{"formula": "InN", "case": "oxygen-for-nitrogen substitution, charge +1", "xc": "DFT (PBEsol)", "remark": "the host's gap nearly or wholly closes in this functional", "stretching force constant between O and In (the 4 nearest In) [eV/Å²]": 3.0}